Computed values

vdW-DF2 predicts that La2TiIr3Si4 (C222) has a D(E) averaged from about 0.4 eV below to about 0.4 eV above EF of 0.708 states/eV per atom. DFT-HSE06 gives a neutral vacancy on the scandium sublattice (V_Sc) in Sc3Cu4Sn2 (P31m) (supercell of 27 atoms) a D(E) averaged from about 0.4 eV below to about 0.4 eV above EF of 0.448 states/eV per atom.